First-principles data

We ran r2SCAN on HSE06 geometries on a Bi-for-Zr substitution in monoclinic ZrO2 (space group P21/c) (charge 0, spin 1/2, about C1 symmetry, nucleus: O with 3 Zr at 2.13 to 2.26 Å and 1 Bi at 2.35 Å, 2.35 Å from the atom with the most spin) (remark: this charge is never the stable one; in a test radical the isotropic part was over 25% off the all-electron value) and found that its ¹⁷O A_iso is -27.8 MHz and its ¹⁷O anisotropic hfi parameter (A∥ − a)/2 is -9.58 MHz. When a complex of a Hf-for-Al substitution and a Ca-for-Al substitution in α-Al2O3 (space group R-3c) (charge +1, spin 1/2, about C1 symmetry, nucleus: O with 4 Al at 1.87 to 2.18 Å and 1 O at 2.12 Å, with the most spin) is calculated with r2SCAN on HSE06 geometries (remark: in a test radical the isotropic part was over 25% off the all-electron value), the ¹⁷O A_iso is -78.6 MHz and the ¹⁷O anisotropic hfi parameter (A∥ − a)/2 is -73.2 MHz. When a complex of a La-for-Hf substitution and an In-for-Hf substitution in monoclinic HfO2 (space group P21/c) (charge -1, spin 1/2, about C1 symmetry, nucleus: O with 1 O at 2.12 Å and 3 Hf at 2.16 to 2.18 Å, with the most spin) is calculated with PBEsol on HSE06 geometries (remark: this charge is never the stable one), the ¹⁷O A_iso is -50.0 MHz, the ¹⁷O anisotropic hfi parameter (A∥ − a)/2 is -68.8 MHz, the electric quadrupole interaction constant eQV_zz/h of O-17 is -5.97 MHz and the spin density integrated over the atom's Voronoi cell is 0.434 electrons. When Si on Hf's site next to a vacancy of O in HfZrO4 (space group Pc) (polar orthorhombic phase, Hf and Zr in alternate (001) planes, charge -1, spin 1/2, on the O site with 2 Hf and 1 Zr at a mean 2.11 Å, about C1 symmetry, nucleus: O with 2 Zr at 2.05 to 2.13 Å and 1 Hf at 2.09 Å, 3.04 Å from the atom with the most spin) is calculated with r2SCAN on HSE06 geometries (remark: in a test radical the isotropic part was over 25% off the all-electron value), the ¹⁷O A_iso is -10.7 MHz and the ¹⁷O anisotropic hfi parameter (A∥ − a)/2 is -1.30 MHz.